Crystal; Symmetry; System; Method; Result
C54 TiGe2; Fddd; +1% biaxial strain in the (001) plane; PBEsol+DMFT; "long-time d-shell moment in the paramagnet (maximum over sites) 0.090 Bohr magnetons; largest instantaneous d-shell moment m_inst 1.639 Bohr magnetons; mass enhancement factor 1.116"
Al3 Fe2 Mn1; Cmmm; -; PBEsol+DMFT; "long-time d-shell moment in the paramagnet (maximum over sites) 2.653 Bohr magnetons; largest instantaneous d-shell moment m_inst 3.031 Bohr magnetons"
Au1 Ni1 O2; P6₃/mmc; -; PBEsol+DMFT; "long-time d-shell moment in the paramagnet (maximum over sites) 1.617 Bohr magnetons; largest instantaneous d-shell moment m_inst 1.759 Bohr magnetons; mass enhancement factor 3.723"
Y6Co4NiPd; I4/mmm; -; PBEsol+DMFT; "long-time d-shell moment in the paramagnet (maximum over sites) 0.554 Bohr magnetons; largest instantaneous d-shell moment m_inst 1.521 Bohr magnetons; mass enhancement factor 2.006"
CoCN2; P63/mmc; -3% biaxial strain in the (0001) plane, other dimensions held; PBEsol+DMFT; "long-time d-shell moment in the paramagnet (maximum over sites) 0.274 Bohr magnetons; largest instantaneous d-shell moment m_inst 1.314 Bohr magnetons; mass enhancement factor 1.560"
B1 C1 Ti2; Amm2; -; PBEsol+DMFT; "long-time d-shell moment in the paramagnet (maximum over sites) 0.069 Bohr magnetons; largest instantaneous d-shell moment m_inst 1.579 Bohr magnetons; mass enhancement factor 1.121"
Ga2 Ru1; Fddd; -; PBEsol+DMFT; "long-time d-shell moment in the paramagnet (maximum over sites) 0.043 Bohr magnetons; largest instantaneous d-shell moment m_inst 1.461 Bohr magnetons"
C3 Hf1 N3 V5; P3m1; -; PBEsol+DMFT; "long-time d-shell moment in the paramagnet (maximum over sites) 0.175 Bohr magnetons; largest instantaneous d-shell moment m_inst 1.737 Bohr magnetons; mass enhancement factor 1.246"
Co1 F1 I1; P2₁/m; -; PBEsol+DMFT; "long-time d-shell moment in the paramagnet (maximum over sites) 2.921 Bohr magnetons; largest instantaneous d-shell moment m_inst 2.936 Bohr magnetons"
CrGe; P213; +1% biaxial strain in the (001) plane; PBEsol+DMFT; "long-time d-shell moment in the paramagnet (maximum over sites) 1.387 Bohr magnetons; largest instantaneous d-shell moment m_inst 2.451 Bohr magnetons; mass enhancement factor 2.765"
spinel CuGa₂O₄; Fd3̄m; -; PBEsol+DMFT; "long-time d-shell moment in the paramagnet (maximum over sites) 0.948 Bohr magnetons; largest instantaneous d-shell moment m_inst 0.977 Bohr magnetons"
Hf2Cr3Pt; R-3m; -; PBEsol+DMFT; "long-time d-shell moment in the paramagnet (maximum over sites) 0.473 Bohr magnetons; largest instantaneous d-shell moment m_inst 2.085 Bohr magnetons; mass enhancement factor 1.358"